Relaxed structures from a DFT study of these cases:
- N on As's site with added H near the interface of Al2O3 on As-terminated In0.5Ga0.5As(001)
- N on As's site near the interface of Al2O3 on As-terminated In0.5Ga0.5As(001)

They can include metastable forms and reference structures, such as a clean host or a free molecule. Learned potentials proposed many of the starting structures, and made any amorphous part.

A periodic cell (Al58As55Ga24H5In24NO81, net moment 1 μB), relaxed in r2SCAN:
248
Lattice="11.849 0 0 0 11.7451 0 -0.5169 -0.4714 31.2563" pbc="T T T"
As 0.942 0.762 0.232
As 7.94 2.09 0.23
As 4.148 4.73 0.209
As 8.133 7.769 0.263
As 10.689 4.892 0.411
H 5.258 5.758 0.373
As 0.713 6.557 0.506
As 3.491 9.386 0.639
As 9.621 9.73 0.64
In -0.017 2.796 1.561
In 5.816 8.752 1.561
Ga 2.675 11.504 1.606
In 5.747 2.982 1.699
Ga 8.542 0.039 1.75
Ga 2.656 5.751 1.916
Ga 9.033 5.984 1.865
In 11.716 8.658 1.9
As 4.133 1.338 3.02
As 10.11 1.429 3.108
As 7.424 4.463 3.118
As 4.22 7.227 3.193
As 7.279 10.206 3.216
As 1.446 4.148 3.305
As 1.428 10.176 3.316
As 10.165 7.322 3.526
Ga 8.727 2.879 4.582
In 5.687 -0.043 4.65
Ga 2.881 2.759 4.686
In 5.76 5.766 4.708
Ga 2.845 8.679 4.685
In 11.622 11.671 4.675
In 11.753 5.681 4.786
Ga 8.684 8.793 4.78
As 1.458 1.334 6.148
As 7.352 1.418 6.072
As 4.216 4.236 6.164
As 10.068 4.263 6.18
As 1.494 7.219 6.171
As 7.32 7.28 6.19
As 4.163 10.188 6.16
As 10.073 10.229 6.206
Ga 8.704 -0.021 7.585
In -0.121 2.822 7.637
Ga 2.845 5.735 7.597
Ga 8.713 5.792 7.614
In 11.709 8.703 7.611
Ga 2.797 11.621 7.645
In 5.798 2.806 7.664
In 5.757 8.76 7.685
As 4.184 1.333 9.128
As 10.098 1.36 9.081
As 1.503 4.295 9.091
As 7.367 4.325 9.107
As 4.163 7.207 9.079
As 10.087 7.255 9.08
As 1.444 10.158 9.118
As 7.358 10.302 9.091
Ga 8.764 2.852 10.523
In -0.144 5.759 10.509
Ga 8.736 8.812 10.5
In -0.154 -0.099 10.571
Ga 2.854 2.825 10.593
In 5.728 5.758 10.585
Ga 2.808 8.649 10.558
In 5.794 -0.048 10.682
As 7.33 7.343 11.9
As 1.412 1.416 12.03
As 10.166 4.238 11.983
As 1.414 7.189 12.026
As 4.219 10.075 12.014
As 7.405 1.516 12.111
As 4.233 4.245 12.145
As 10.106 10.201 12.057
Ga 8.694 5.79 13.169
Ga 2.828 -0.133 13.321
Ga 8.78 0.009 13.498
Ga 2.711 5.66 13.49
In -0.177 8.657 13.513
In -0.176 2.815 13.633
In 5.784 8.631 13.6
In 5.941 2.964 13.796
As 4.197 1.261 14.817
As 9.944 7.094 14.817
As 1.463 10.245 14.823
H 7.619 4.673 14.899
As 4.114 7.008 14.941
As 7.429 10.272 14.891
As 10.04 1.422 15.171
As 1.409 4.242 15.165
N 7.06 4.036 15.491
Ga 2.876 8.767 16.234
Ga 8.793 8.744 16.272
Ga 2.769 2.464 16.424
In 5.592 11.454 16.389
Ga 8.388 2.936 16.453
In 11.479 5.748 16.467
In -0.126 -0.231 16.596
In 5.642 5.49 16.572
As 0.738 7.936 17.46
As 6.635 7.86 17.467
H 8.426 0.32 17.728
As 2.088 0.538 17.796
As 7.253 1.275 17.819
As 4.531 3.409 17.826
As 4.673 9.463 17.839
As 10.63 9.433 17.887
As 9.896 4.499 18.218
H 1.063 7.654 18.915
Al 2.958 3.957 19.444
O 9.597 -0.256 19.739
O 1.358 4.672 19.734
Al -0.224 3.756 19.835
O 6.845 5.894 19.829
Al 6.896 7.844 19.888
O -0.035 1.969 19.951
Al 8.603 5.713 19.967
Al 1.538 1.065 20.079
Al 7.451 1.731 20.23
O 6.919 9.624 20.151
O 4.535 0.365 20.294
O 8.745 7.487 20.402
Al 10.385 1.043 20.497
O 9.118 2.326 20.522
O 3.783 5.177 20.544
Al 8.323 10.656 20.511
Al 5.63 10.837 20.645
Al 4.483 1.991 20.706
O 2.704 2.501 20.655
O 6.095 2.804 20.702
Al 5.44 5.758 20.876
O 7.132 0.153 20.997
Al 2.093 5.855 21.029
O 5.427 7.528 21.072
O 1.113 -0.109 21.284
O 2.608 7.529 21.402
O 11.109 3.883 21.567
O 8.708 4.96 21.597
O 0.358 6.403 21.594
Al 9.829 8.238 21.658
O -0.326 8.901 21.844
O 9.107 9.86 21.881
Al 9.314 3.329 22.009
Al 4.119 8.328 22.002
O 4.719 10.045 22.013
O 10.479 0.732 22.277
O 6.207 5.138 22.403
Al 1.06 7.861 22.39
Al 0.633 10.409 22.372
O 4.393 2.663 22.47
Al 6.153 3.334 22.454
O 1.956 4.761 22.479
O 7.774 2.552 22.638
Al 0.157 4.992 22.613
Al 2.686 3.19 22.71
Al 7.899 5.905 22.913
O 9.276 7.157 22.987
O 1.917 9.404 23.033
Al 9.717 10.843 23.218
Al 11.389 1.837 23.337
O 1.215 2.419 23.296
Al 4.776 10.98 23.579
O 5.871 0.748 23.742
O 10.084 3.002 23.663
O 4.087 7.722 23.707
O 11.394 10.731 23.823
O 8.456 0.019 24.011
Al 7.455 1.475 24.006
O 3.513 0.516 24.108
O 1.221 7.296 24.085
O 7.075 7.067 24.216
O 6.091 3.154 24.302
O 11.425 5.171 24.303
Al 4.614 1.945 24.422
O 8.292 4.855 24.375
O 6.119 10.009 24.368
O 9.043 9.434 24.528
O 3.203 3.298 24.597
Al 8.798 7.711 24.622
Al 2.567 8.566 24.56
Al 5.379 7.185 24.774
O 3.751 9.969 24.847
Al 9.939 4.298 24.89
O -0.055 1.402 25.019
Al 7.701 10.443 24.961
Al 6.661 4.623 25.1
Al 1.509 2.395 25.197
O 5.102 5.48 25.258
Al 0.809 6.067 25.312
Al -0.148 -0.289 25.402
Al 3.004 -0.295 25.666
O 7.881 1.665 25.799
Al 3.589 4.611 25.794
O 2.471 5.901 25.93
O 1.341 10.74 25.938
O 9.556 6.956 25.959
Al 5.304 9.846 25.989
O 0.966 3.698 26.222
O 2.441 1.306 26.273
O 4.922 1.974 26.251
O 5.316 8.086 26.308
O 2.225 8.436 26.32
O 9.845 3.453 26.436
O 10.297 0.026 26.479
Al 9.513 1.66 26.59
O 7.095 10.25 26.597
O 6.808 4.089 26.748
Al 6.539 2.325 26.757
O 0.291 6.699 26.891
O 4.404 11.116 26.871
Al 10.585 7.533 27.238
O 11.135 9.237 27.262
Al 1.128 9.55 27.343
O 3.495 3.853 27.441
Al 3.485 2.034 27.528
Al 2.132 6.975 27.47
Al 1.09 3.658 27.965
Al 5.197 7.612 28.042
Al 10.607 10.808 27.988
O 3.824 6.521 28.243
Al 9.68 3.703 28.286
Al 6.747 4.842 28.344
Al 7.674 10.012 28.263
O 9.365 1.928 28.36
O 6.883 2.014 28.421
O 6.582 6.577 28.427
O 8.396 8.461 28.373
O 0.446 11.122 28.377
O 1.835 2.13 28.604
Al 4.737 11.217 28.638
O 11.339 4.095 28.675
O 1.669 5.285 28.699
O 1.763 8.438 28.661
O 9.034 11.11 28.721
O 8.454 4.903 28.761
O 10.337 6.748 28.834
O 4.693 9.154 28.77
O 4.437 1.336 28.895
Al 3.605 4.886 28.969
O 6.531 11.169 29.013
Al 8.436 6.856 29.098
Al 7.988 0.804 29.202
O 5.411 4.091 29.204
O 2.958 11.033 29.166
Al 1.538 0.458 29.34
Al -0.105 5.714 29.373
Al 3.051 9.272 29.579
Al 5.656 2.35 29.697
H 9.539 9.453 30.469

A periodic cell (Al58As55Ga24H5In24NO81, net moment 1 μB), relaxed in r2SCAN:
248
Lattice="11.849 0 0 0 11.7451 0 -0.5169 -0.4714 31.2563" pbc="T T T"
As 0.896 0.747 0.209
As 4.12 4.729 0.218
As 7.937 2.084 0.258
As 8.082 7.754 0.25
As 10.605 4.838 0.411
H 5.227 5.749 0.435
As 0.63 6.505 0.515
As 3.423 9.358 0.639
As 9.561 9.711 0.65
In 11.762 2.756 1.567
In 5.743 8.731 1.571
Ga 2.6 11.475 1.608
In 5.683 2.947 1.699
Ga 8.486 0.012 1.762
Ga 2.583 5.721 1.913
Ga 8.955 5.95 1.861
In 11.645 8.617 1.901
As 4.051 1.318 3.015
As 10.042 1.396 3.123
As 7.334 4.434 3.126
As 4.132 7.202 3.195
As 7.202 10.188 3.216
As 1.368 4.122 3.301
As 1.343 10.148 3.312
As 10.075 7.297 3.521
In 5.597 -0.066 4.645
Ga 8.636 2.843 4.582
Ga 2.79 2.734 4.687
In 5.649 5.729 4.713
Ga 2.749 8.65 4.685
In 11.532 11.626 4.688
In 11.656 5.646 4.776
Ga 8.59 8.764 4.778
As 1.357 1.313 6.139
As 7.259 1.381 6.082
As 4.06 10.174 6.143
As 4.088 4.224 6.182
As 9.954 4.243 6.165
As 1.375 7.201 6.164
As 7.212 7.254 6.176
As 9.968 10.196 6.216
Ga 8.597 -0.066 7.614
In 5.697 2.793 7.648
In 11.599 2.789 7.609
Ga 2.69 5.718 7.615
Ga 8.593 5.765 7.604
In 11.589 8.662 7.625
Ga 2.693 11.602 7.629
In 5.646 8.742 7.662
As 4.026 7.216 9.047
As 4.069 1.329 9.094
As 9.985 1.348 9.084
As 1.287 4.299 9.095
As 7.254 4.308 9.103
As 9.953 7.214 9.087
As 1.322 10.15 9.092
As 7.249 10.232 9.113
Ga 2.678 2.814 10.507
Ga 8.653 2.84 10.536
In 5.596 5.774 10.532
Ga 2.665 8.645 10.536
Ga 8.61 8.727 10.549
In 5.684 -0.056 10.641
In 11.576 -0.126 10.564
In 11.462 5.696 10.603
As 1.293 1.416 11.989
As 4.007 4.286 11.998
As 1.241 7.188 11.982
As 7.171 7.272 11.97
As 4.076 10.109 11.955
As 9.982 10.174 12.044
As 7.298 1.486 12.08
As 9.874 4.243 12.145
Ga 2.73 -0.098 13.3
Ga 2.56 5.694 13.433
Ga 8.687 -0.006 13.499
In 5.76 3.079 13.532
Ga 8.257 5.675 13.48
In 11.509 8.614 13.514
In 5.65 8.722 13.541
In 11.583 2.82 13.603
N 6.894 4.705 14.588
As 4.158 1.326 14.74
As 3.93 7.148 14.825
As 1.38 10.207 14.769
As 9.777 7.048 14.868
As 7.348 10.276 14.883
As 10.133 1.269 15.143
As 1.332 4.257 15.112
H 7.522 4.149 15.2
In 5.582 5.689 16.21
Ga 2.808 8.834 16.241
Ga 8.716 8.765 16.299
In 5.55 -0.203 16.358
Ga 2.794 2.555 16.376
In 11.443 5.766 16.44
Ga 8.839 2.822 16.64
In -0.074 11.464 16.591
As 6.574 7.899 17.448
As 0.693 7.949 17.45
As 4.632 3.6 17.608
As 2.136 0.579 17.717
H 8.338 0.179 17.775
As 7.288 1.278 17.818
As 4.647 9.533 17.813
As 10.598 9.451 17.888
As 10.058 4.5 18.318
H 1.002 7.616 18.896
Al 3.11 3.983 19.363
O 9.684 -0.215 19.739
O 1.497 4.679 19.744
O 6.944 5.899 19.816
Al -0.074 3.777 19.891
Al 6.968 7.844 19.859
Al 1.631 1.066 20.014
O 0.061 1.988 19.956
Al 8.697 5.716 19.986
O 7.002 9.627 20.123
Al 7.501 1.73 20.226
O 4.604 0.33 20.333
O 2.848 2.478 20.445
O 8.824 7.497 20.386
Al 10.464 1.087 20.495
O 9.169 2.345 20.54
O 3.894 5.168 20.537
Al 8.409 10.67 20.479
O 6.115 2.775 20.726
Al 5.723 10.824 20.662
Al 4.52 1.938 20.791
Al 5.537 5.761 20.857
O 7.215 0.15 21.009
Al 2.204 5.844 21.022
O 5.515 7.53 21.066
O 1.208 -0.091 21.252
O 2.698 7.526 21.395
O 11.224 3.854 21.628
O 8.801 4.975 21.622
O 0.444 6.4 21.581
Al 9.902 8.256 21.643
O -0.245 8.909 21.811
O 9.186 9.882 21.863
Al 9.379 3.337 22.031
Al 4.206 8.323 22.002
O 4.813 10.034 22.031
O 10.562 0.777 22.278
Al 0.711 10.427 22.339
O 6.282 5.144 22.397
Al 1.141 7.873 22.358
O 4.405 2.678 22.501
Al 6.201 3.345 22.464
O 2.052 4.81 22.516
Al 0.24 5.023 22.638
O 7.827 2.581 22.656
Al 2.778 3.291 22.898
Al 7.964 5.917 22.923
O 9.337 7.181 22.98
O 1.993 9.42 23.008
Al 9.787 10.881 23.192
Al -0.383 1.895 23.331
O 1.302 2.468 23.35
Al 4.84 10.991 23.586
O 5.933 0.771 23.74
O 10.134 3.023 23.697
O 4.153 7.732 23.713
O -0.39 10.732 23.794
O 8.527 0.042 24.008
Al 7.522 1.492 24.012
O 3.582 0.53 24.137
O 1.277 7.327 24.068
O 7.134 7.093 24.213
O 6.128 3.177 24.312
O -0.358 5.194 24.325
O 8.342 4.877 24.397
O 6.186 10.037 24.381
Al 4.686 1.946 24.465
Al 2.628 8.59 24.548
O 9.109 9.456 24.525
Al 8.857 7.737 24.613
O 3.284 3.326 24.677
Al 5.445 7.211 24.786
Al 9.994 4.325 24.916
O 3.815 9.981 24.851
O 0.001 1.396 25.003
Al 7.774 10.466 24.965
Al 6.713 4.635 25.121
Al 1.54 2.379 25.259
O 5.161 5.51 25.287
Al 0.847 6.139 25.314
Al -0.104 -0.294 25.381
Al 3.061 -0.294 25.683
O 7.933 1.677 25.808
Al 3.655 4.65 25.853
O 2.493 5.901 25.945
O 9.613 6.972 25.948
O 1.39 10.743 25.922
Al 5.373 9.867 25.998
O 2.498 1.3 26.308
O 4.984 1.967 26.282
O 0.994 3.663 26.281
O 5.374 8.111 26.322
O 2.274 8.44 26.309
O 10.353 0.044 26.479
O 9.89 3.473 26.46
Al 9.567 1.678 26.602
O 7.163 10.276 26.601
Al 6.598 2.327 26.784
O 6.843 4.092 26.766
O 0.325 6.734 26.902
O 4.453 11.111 26.893
Al 10.608 7.562 27.248
O 11.177 9.259 27.26
Al 1.172 9.558 27.33
O 3.554 3.865 27.476
Al 2.172 6.987 27.48
Al 3.536 2.043 27.56
Al 1.125 3.66 28.012
Al 10.666 10.834 27.992
Al 5.236 7.628 28.054
O 3.866 6.528 28.244
Al 9.72 3.713 28.317
Al 7.737 10.022 28.265
O 9.415 1.934 28.375
O 6.938 2.026 28.448
Al 6.782 4.851 28.361
O 6.618 6.588 28.423
O 8.45 8.463 28.358
O 0.51 11.134 28.366
O 1.891 2.14 28.642
O -0.472 4.107 28.717
O 1.704 5.31 28.711
O 1.805 8.453 28.653
O 9.092 11.119 28.731
Al 4.786 11.219 28.661
O 8.492 4.92 28.763
O 10.37 6.762 28.837
O 4.728 9.16 28.801
O 4.493 1.341 28.914
Al 3.648 4.902 29
O 6.585 11.167 29.021
Al 8.466 6.863 29.101
Al 8.037 0.808 29.226
O 5.457 4.106 29.243
O 3.009 11.049 29.201
Al 1.579 0.463 29.361
Al -0.063 5.742 29.367
Al 3.079 9.284 29.594
Al 5.705 2.359 29.72
H 9.478 9.453 30.482

A periodic cell (Al58As55Ga24H5In24NO81, charge -1), relaxed in r2SCAN:
248
Lattice="11.849 0 0 0 11.7451 0 -0.5169 -0.4714 31.2563" pbc="T T T"
As 0.871 0.723 0.193
As 7.951 2.073 0.243
As 4.12 4.722 0.226
As 8.079 7.759 0.229
As 10.596 4.825 0.411
H 5.228 5.74 0.451
As 0.621 6.494 0.522
As 3.399 9.337 0.635
As 9.56 9.71 0.636
In 11.751 2.737 1.56
In 5.726 8.725 1.564
Ga 2.581 11.461 1.598
In 5.682 2.927 1.685
Ga 8.483 0.007 1.75
Ga 8.943 5.942 1.848
Ga 2.576 5.709 1.915
In 11.633 8.608 1.899
As 4.039 1.304 2.999
As 10.033 1.383 3.118
As 7.323 4.424 3.111
As 4.123 7.192 3.192
As 7.194 10.181 3.2
As 1.357 4.107 3.293
As 1.33 10.138 3.308
As 10.059 7.286 3.512
Ga 8.624 2.834 4.571
In 5.584 11.667 4.635
Ga 2.779 2.72 4.68
In 5.638 5.713 4.707
Ga 2.737 8.64 4.681
In 11.52 11.614 4.689
In 11.641 5.632 4.768
Ga 8.575 8.752 4.772
As 1.347 1.301 6.132
As 7.245 1.374 6.066
As 4.049 10.162 6.133
As 4.075 4.209 6.172
As 9.94 4.227 6.152
As 1.361 7.189 6.15
As 7.197 7.242 6.167
As 9.953 10.182 6.208
Ga 8.584 -0.073 7.604
In 5.682 2.777 7.645
In 11.582 2.773 7.604
Ga 2.673 5.704 7.606
Ga 8.578 5.748 7.597
In 11.575 8.648 7.623
Ga 2.683 11.588 7.626
In 5.631 8.728 7.658
As 4.009 7.201 9.036
As 4.055 1.314 9.086
As 9.973 1.331 9.079
As 1.268 4.288 9.079
As 7.237 4.295 9.094
As 9.942 7.191 9.071
As 1.308 10.138 9.083
As 7.234 10.228 9.091
Ga 2.654 2.8 10.497
Ga 8.636 2.825 10.536
In 5.574 5.76 10.532
Ga 2.648 8.63 10.534
Ga 8.598 8.718 10.52
In 5.677 -0.066 10.641
In 11.568 -0.14 10.572
In 11.445 5.675 10.606
As 7.149 7.286 11.934
As 4.061 10.098 11.941
As 1.281 1.411 11.988
As 3.974 4.269 11.981
As 1.226 7.17 11.976
As 9.969 10.139 12.02
As 7.291 1.464 12.076
As 9.859 4.224 12.138
Ga 2.728 -0.105 13.301
Ga 2.531 5.669 13.443
Ga 8.23 5.686 13.437
Ga 8.707 -0.033 13.495
In 5.735 3.07 13.512
In 11.495 8.595 13.517
In 5.625 8.709 13.54
In 11.533 2.762 13.631
N 6.814 4.758 14.49
As 4.164 1.306 14.749
As 3.898 7.141 14.824
As 1.374 10.192 14.753
As 9.762 7.02 14.854
As 7.323 10.262 14.863
As 10.06 1.24 15.148
As 1.29 4.237 15.114
H 7.444 4.224 15.126
In 5.573 5.689 16.185
Ga 2.788 8.834 16.248
Ga 8.69 8.747 16.268
In 5.575 -0.199 16.404
Ga 2.776 2.539 16.371
Ga 8.644 3.044 16.438
In 11.398 5.744 16.481
In -0.118 11.465 16.527
As 0.66 7.954 17.439
As 6.565 7.886 17.46
As 4.636 3.594 17.583
As 2.105 0.55 17.686
H 8.384 0.129 17.785
As 7.355 1.247 17.788
As 4.637 9.518 17.815
As 10.559 9.456 17.844
As 10.072 4.522 18.402
H 0.963 7.631 18.889
Al 3.141 3.995 19.352
O 9.749 -0.184 19.826
O 1.546 4.711 19.765
O 7.008 5.916 19.845
O 0.085 2.061 19.913
Al -0.043 3.854 19.926
Al 7 7.85 19.873
Al 1.625 1.089 19.973
Al 8.771 5.758 20.027
O 7.027 9.637 20.127
Al 7.497 1.74 20.171
O 4.616 0.331 20.354
Al 10.466 1.22 20.43
O 2.867 2.478 20.396
O 9.135 2.415 20.541
O 3.936 5.175 20.534
O 8.834 7.548 20.461
Al 8.43 10.682 20.462
O 6.128 2.771 20.737
Al 5.75 10.837 20.66
Al 4.524 1.943 20.787
Al 5.581 5.756 20.851
O 7.245 0.166 21.008
Al 2.255 5.857 21.03
O 5.549 7.526 21.082
O 1.162 -0.058 21.22
O 2.723 7.547 21.392
O 0.478 6.396 21.589
O 11.309 3.791 21.723
O 8.845 4.993 21.663
Al 9.882 8.308 21.742
O -0.241 8.909 21.813
O 9.194 9.959 21.92
Al 4.24 8.326 21.998
O 4.842 10.036 22.031
Al 9.365 3.345 22.09
O 10.546 1.012 22.256
Al 1.156 7.886 22.343
Al 0.723 10.436 22.299
O 6.296 5.126 22.396
O 4.412 2.677 22.501
Al 6.216 3.323 22.481
O 2.116 4.853 22.546
O 7.84 2.557 22.706
Al 0.296 5.044 22.672
Al 7.948 5.916 22.926
Al 2.83 3.339 22.95
O 9.31 7.194 23.042
O 1.999 9.45 22.991
Al 9.857 11.219 22.963
Al -0.365 2.121 23.316
O 1.356 2.521 23.385
Al 4.872 10.99 23.585
O 4.155 7.742 23.713
O 11.419 10.815 23.69
O 5.956 0.766 23.759
O 10.116 3.157 23.779
O 8.569 -0.028 24.022
Al 7.557 1.438 24.033
O 3.603 0.534 24.141
O 1.301 7.364 24.061
O 6.103 3.193 24.327
O -0.292 5.228 24.347
O 7.101 7.049 24.264
O 8.304 4.894 24.405
O 6.213 10.02 24.377
Al 4.706 1.942 24.485
Al 2.638 8.619 24.53
O 3.318 3.33 24.715
Al 8.833 7.592 24.725
Al 5.421 7.216 24.813
O 3.832 9.99 24.84
O 9.098 9.255 24.898
O -0.018 1.448 24.959
Al 9.98 4.517 25.014
Al 7.829 10.368 24.98
Al 6.689 4.653 25.123
Al -0.124 -0.255 25.298
Al 1.545 2.379 25.276
O 5.139 5.521 25.324
Al 0.882 6.189 25.312
Al 3.053 -0.299 25.67
O 7.966 1.685 25.8
Al 3.657 4.647 25.89
O 9.691 6.653 25.937
O 1.357 10.741 25.854
O 2.505 5.908 25.961
Al 5.387 9.889 25.998
O 2.496 1.285 26.315
O 5 1.943 26.299
O 1.016 3.644 26.319
O 5.365 8.13 26.34
O 2.284 8.453 26.295
O 10.381 0.07 26.454
O 9.892 3.524 26.495
Al 9.61 1.719 26.578
O 7.122 10.335 26.61
Al 6.62 2.325 26.769
O 6.837 4.093 26.769
O 0.353 6.745 26.911
O 4.422 11.094 26.906
Al 10.601 7.507 27.23
O 11.166 9.218 27.236
Al 1.155 9.551 27.293
O 3.567 3.85 27.503
Al 2.184 7.002 27.484
Al 3.548 2.022 27.568
Al 10.67 10.814 27.932
Al 1.129 3.639 28.043
Al 5.23 7.631 28.064
Al 7.745 10.003 28.233
Al 9.723 3.713 28.336
O 3.864 6.525 28.258
O 8.469 8.425 28.267
O 0.517 11.103 28.333
O 9.433 1.927 28.365
O 6.954 2.006 28.433
Al 6.778 4.847 28.364
O 6.611 6.585 28.425
O 1.805 8.459 28.636
O 1.9 2.115 28.658
O -0.465 4.092 28.749
O 1.71 5.292 28.734
O 9.104 11.093 28.695
Al 4.794 11.2 28.67
O 8.484 4.918 28.779
O 10.377 6.742 28.836
O 4.723 9.155 28.825
O 4.509 1.323 28.923
Al 3.644 4.896 29.016
O 6.599 11.136 29.036
Al 8.468 6.853 29.092
Al 8.058 0.787 29.201
O 3.012 11.047 29.223
O 5.469 4.092 29.259
Al 1.57 0.437 29.352
Al -0.052 5.732 29.378
Al 3.066 9.283 29.595
Al 5.728 2.343 29.708
H 9.481 9.46 30.469

A periodic cell (Al58As55Ga24H5In24NO81, charge +1), relaxed in HSE06:
248
Lattice="11.849 0 0 0 11.7451 0 -0.5169 -0.4714 31.2563" pbc="T T T"
As 0.932 0.713 0.233
As 4.158 4.706 0.215
As 7.965 2.065 0.256
As 8.124 7.727 0.281
As 10.651 4.803 0.408
H 5.26 5.734 0.422
As 0.656 6.473 0.512
As 3.462 9.314 0.64
As 9.603 9.674 0.662
In 11.811 2.731 1.572
In 5.794 8.709 1.558
Ga 2.658 11.441 1.607
In 5.726 2.916 1.69
Ga 8.529 -0.017 1.757
Ga 2.626 5.698 1.905
Ga 9.009 5.904 1.869
In 11.693 8.583 1.896
As 4.12 1.277 3.02
As 10.098 1.358 3.12
As 7.39 4.379 3.129
As 4.194 7.173 3.185
As 7.256 10.147 3.217
As 1.42 4.093 3.302
As 1.399 10.104 3.311
As 10.144 7.252 3.522
Ga 8.703 2.791 4.593
In 5.665 11.637 4.648
Ga 2.856 2.697 4.676
In 5.716 5.693 4.691
Ga 2.813 8.611 4.684
In 11.594 11.587 4.675
In 11.726 5.615 4.782
Ga 8.653 8.716 4.771
As 1.43 1.262 6.132
As 7.336 1.312 6.101
As 4.18 4.175 6.171
As 10.045 4.192 6.175
As 1.457 7.151 6.182
As 7.286 7.194 6.171
As 4.141 10.124 6.155
As 10.051 10.139 6.209
In 5.781 2.742 7.639
In 11.705 2.744 7.608
Ga 2.803 5.667 7.612
Ga 8.677 5.71 7.598
In 11.671 8.622 7.623
Ga 2.77 11.557 7.629
Ga 8.679 11.594 7.623
In 5.729 8.675 7.652
As 4.166 1.278 9.101
As 10.091 1.279 9.064
As 1.431 4.232 9.102
As 7.331 4.257 9.104
As 4.142 7.151 9.079
As 10.044 7.159 9.087
As 1.416 10.089 9.107
As 7.343 10.113 9.138
Ga 8.744 2.766 10.483
In 11.621 5.673 10.538
Ga 2.774 8.589 10.548
Ga 2.831 2.777 10.554
In 5.713 5.72 10.575
Ga 8.689 8.598 10.606
In 5.749 11.577 10.601
In 11.67 11.565 10.555
As 1.427 1.339 11.978
As 7.396 1.363 12.001
As 10.095 4.131 12.027
As 1.36 7.123 12.002
As 4.201 10.011 12.006
As 10.086 10.094 12.035
As 4.189 4.235 12.116
As 7.328 7.066 12.119
Ga 2.849 -0.155 13.31
Ga 8.774 -0.087 13.438
In -0.119 2.753 13.549
Ga 8.621 5.404 13.517
Ga 2.651 5.632 13.491
In -0.216 8.571 13.502
In 5.969 2.886 13.56
In 5.797 8.616 13.587
N 7.605 4.099 14.746
As 4.219 1.31 14.78
As 1.361 10.281 14.771
As 9.917 7.012 14.873
As 3.909 7.222 14.878
As 7.403 10.26 14.901
As 10.123 1.324 15.047
As 1.341 4.251 15.138
H 7.041 4.728 15.321
Ga 8.565 2.954 16.074
Ga 8.806 8.745 16.247
Ga 2.786 8.982 16.276
In 5.647 -0.162 16.382
Ga 2.755 2.547 16.351
In 11.512 5.795 16.547
In -0.124 -0.207 16.592
In 4.94 6.038 16.903
As 0.723 8.021 17.492
As 6.513 8.028 17.535
H 8.466 0.572 17.635
As 2.112 0.581 17.721
As 7.298 1.543 17.676
As 4.546 3.612 17.675
As 10.602 9.48 17.877
As 4.632 9.677 17.868
As 9.953 4.52 18.237
H 1.04 7.756 18.949
Al 3.025 3.97 19.441
O 9.603 -0.173 19.694
O 1.425 4.691 19.744
O 6.887 5.94 19.832
O 0.001 2.001 19.927
Al -0.166 3.79 19.851
Al 6.918 7.879 19.93
Al 1.57 1.078 20.027
Al 8.649 5.756 19.977
Al 7.455 1.821 20.159
O 6.95 9.655 20.186
O 4.516 0.357 20.324
O 8.773 7.534 20.397
Al 10.4 1.107 20.479
O 9.123 2.387 20.51
O 2.782 2.482 20.5
O 3.836 5.192 20.542
Al 8.347 10.722 20.476
Al 5.642 10.853 20.635
O 6.052 2.807 20.714
Al 4.47 1.948 20.827
O 7.133 0.223 20.866
Al 5.485 5.783 20.885
Al 2.142 5.866 21.038
O 5.457 7.548 21.096
O 1.136 -0.093 21.237
O 2.647 7.544 21.4
O 11.161 3.89 21.588
O 8.751 5.001 21.608
O 0.405 6.412 21.594
Al 9.839 8.292 21.66
O -0.301 8.917 21.828
O 9.149 9.934 21.844
Al 9.339 3.361 22.015
Al 4.145 8.352 22.021
O 4.756 10.065 22.027
O 10.509 0.802 22.258
Al 0.657 10.434 22.34
O 6.241 5.153 22.404
Al 1.091 7.884 22.376
O 4.368 2.7 22.51
Al 6.167 3.356 22.465
O 2.002 4.807 22.509
O 7.791 2.594 22.638
Al 0.193 5.02 22.632
Al 2.732 3.295 22.903
Al 7.928 5.927 22.93
O 9.277 7.207 22.98
O 1.942 9.431 23.009
Al 9.738 10.896 23.202
Al 11.423 1.891 23.331
O 1.255 2.475 23.347
Al 4.8 11.007 23.59
O 5.895 0.791 23.715
O 10.108 3.042 23.671
O 4.108 7.746 23.72
O 11.414 10.768 23.789
O 8.476 0.063 24.001
Al 7.476 1.52 24.011
O 3.553 0.541 24.14
O 1.239 7.339 24.077
O 7.092 7.088 24.226
O 6.111 3.179 24.311
O -0.39 5.2 24.324
O 8.315 4.885 24.394
O 6.141 10.062 24.385
Al 4.653 1.955 24.47
O 9.055 9.478 24.496
Al 8.811 7.756 24.617
Al 2.583 8.602 24.556
O 3.246 3.332 24.673
Al 5.398 7.208 24.788
O 3.774 9.99 24.849
Al 9.966 4.324 24.908
O -0.035 1.408 25.002
Al 7.728 10.488 24.962
Al 6.681 4.648 25.117
Al 1.507 2.385 25.258
O 5.12 5.505 25.279
Al 0.814 6.147 25.32
Al -0.132 -0.28 25.386
Al 3.03 -0.286 25.684
O 7.899 1.685 25.806
Al 3.612 4.651 25.856
O 2.462 5.912 25.945
O 9.587 7.017 25.947
O 1.358 10.752 25.922
Al 5.336 9.866 26
O 2.47 1.308 26.303
O 4.957 1.98 26.278
O 0.978 3.671 26.28
O 5.339 8.11 26.319
O 2.234 8.45 26.31
O 9.862 3.472 26.449
O 10.328 0.056 26.48
Al 9.531 1.683 26.602
O 7.134 10.261 26.596
Al 6.568 2.344 26.783
O 6.818 4.107 26.761
O 0.299 6.738 26.911
O 4.424 11.117 26.886
Al 10.584 7.573 27.256
O 11.154 9.269 27.27
Al 1.144 9.567 27.339
O 3.523 3.866 27.475
Al 2.148 7 27.478
Al 3.508 2.046 27.559
Al 1.113 3.66 28.009
Al 10.646 10.845 27.993
Al 5.213 7.626 28.052
O 3.84 6.531 28.243
Al 9.699 3.716 28.311
Al 7.714 10.022 28.261
O 9.388 1.941 28.368
O 6.916 2.032 28.443
Al 6.764 4.858 28.36
O 6.595 6.592 28.435
O 8.425 8.466 28.378
O 0.489 11.14 28.37
O 1.873 2.136 28.642
O 11.358 4.108 28.698
O 1.688 5.301 28.717
O 1.792 8.462 28.652
O 9.068 11.121 28.723
Al 4.768 11.222 28.652
O 8.472 4.923 28.763
O 10.351 6.762 28.84
O 4.717 9.163 28.788
O 4.474 1.342 28.909
Al 3.623 4.903 28.995
O 6.565 11.174 29.009
Al 8.449 6.865 29.11
Al 8.011 0.806 29.213
O 5.439 4.104 29.231
O 2.999 11.045 29.205
Al 1.571 0.459 29.365
Al -0.082 5.737 29.358
Al 3.074 9.281 29.591
Al 5.684 2.362 29.713
H 9.503 9.417 30.489
